HSE06 predicts that a defect pair of lanthanum incorporated on the hafnium sublattice and fluorine incorporated on the oxygen sublattice in HfO2 (hafnium oxide) (Pca2_1, No. 29) (charge -1, spin 1/2, on the O site with 3 Hf at a mean 2.10 Å, about C1 symmetry, nucleus: Hf with 7 O at 2.05 to 2.25 Å, 3.14 Å from the atom with the most spin) (remark: hardly checked against measurements for such a metal; this charge is never the stable one; the electron may be partly the host's own; the orbital term is left out, and may be large; the isotropic part lacks core polarization) has a ¹⁷⁷Hf isotropic hyperfine parameter a_iso of 0.62 MHz and a dipolar ¹⁷⁷Hf hyperfine coupling constant T (A∥ = a_iso + 2T) of 8.51 MHz.